Compound & Symmetry & Method & Result & experimental value \\
\hline
Mg4SeTe3 & P-4m2 & MACE-MPA-0 (machine-learned potential) & G$_{Hill}$ 13.44 GPa; E$_{Hill}$ 36.19 GPa; elastic constant C$_{11}$ 61.95 GPa; elastic constant C$_{12}$ 22.40 GPa; elastic constant C$_{13}$ 33.26 GPa; elastic constant C$_{33}$ 51.98 GPa & - \\
body-centered cubic barium & - & PET-OMat-S (machine-learned potential) & G$_{Hill}$ 3.98 GPa; E$_{Hill}$ 10.34 GPa; elastic constant C$_{11}$ 10.00 GPa; elastic constant C$_{12}$ 7.90 GPa; elastic constant C$_{44}$ 8.85 GPa; ν$_{VRH}$ 0.299 & shear modulus = 4.86 GPa, Young's modulus = 12.4 GPa (bcc), C11 = 12.6 GPa (single crystal), C12 = 8 GPa (single crystal), C44 = 9.5 GPa (single crystal), Poisson's ratio = 0.28 (bcc, polycrystal, derived from measured elastic moduli) \\